DFT results

## ZrSi2 (zirconium disilicide) in Cmcm, #63, Co diffusion by exchange with a vacancy, substitutional on the Zr site, bound to V_Zr, lattice parameters c < a < b, chemical-potential bounds set by elemental phases or spontaneous vacancies, no competing compounds
RPBE on r2SCAN geometries results
remark: the same calculation in r2SCAN missed its lab check; diffusion in real samples may be far faster
E_a for diffusion, equilibrium c_v, Zr-rich: 5.84 eV
E_a for diffusion, equilibrium c_v, Si-rich: 4.18 eV